DFT results

We ran DFT (r2SCAN) on MoP<sub>2</sub>Si<sub>2</sub>Ta (space group P4mm) and found that its computed VBM–CBM gap is 0.0 eV. We ran hybrid DFT (HSE06) on γ-CuTi-type AgTi and found that its computed VBM–CBM gap is 0.0 eV.